Simulation summary

compound & space group & system & functional & formation enthalpy [eV] \\
\hline
Li2CO3 & P63/mcm & neutral C vacancy, 36-atom cell, from the pure elements & r2SCAN & 6.6 \\